Simulation summary

Ga₃InS₄ in P3m1, #156, +3% uniaxial strain along [1-100], other dimensions held by HSE06@PBE => calculated minimum direct band gap 1.714 eV
HgPbTe₂ in R3̄m, #166, at 2 GPa by revTPSS => mean density of states in a window of roughly ±0.2 eV centred on EF 0.338 states/eV per atom, average vF 6.642 10⁵ m/s
TaWMo2 in P2/m by EAM (force field) (remark: without LO-TO splitting) => highest Γ-point phonon frequency 255 1/cm
Nb₃SnPb₂O₉ in P3̄m1, #164, +1.6% biaxial strain in the (0001) plane, other dimensions held by DFT-PBEsol => mean density of states in a window of roughly ±0.4 eV centred on EF 0.365 states/eV per atom, E(ε) − E(0) 7.997 meV atom⁻¹, mean biaxial stress (tension positive) 5.967 GPa
CrCu₂O₄ in C2/c, #15 by DFT-r2SCAN => mean atomic volume 10.2 Å³ per atom
RbScTi2O6 in I-42m, at 10 GPa by DFT-r2SCAN => unit cell dimension a 5.276 Å, lattice parameter c 7.787 Å, ρ_calc 4.935 g cm⁻³, average nearest-neighbor distance ⟨dNN⟩ 2.038 Å, d_min(O–first shell) 1.947 Å, distance from O to its farthest first-shell neighbor 2.129 Å
PbSnPBi in R3m, #160, at 3 GPa by DFT-PBE => unit cell dimension a 4.773 Å, lattice parameter c 18.98 Å, ρ_calc 7.528 g cm⁻³, average nearest-neighbor distance ⟨dNN⟩ 2.788 Å, d_min(Sn–first shell) 2.806 Å, distance from Sn to its farthest first-shell neighbor 2.996 Å
VTa₃O₁₀ in Pm, #6, +1.5% biaxial strain in the (100) plane, other dimensions held by DFT-PBEsol => calculated minimum direct band gap 1.520 eV